Hf$_{6}$Zn$_{4}$CdSi [Cmmm, No. 65] by hybrid DFT (HSE06) -> theoretical energy gap 0.00 eV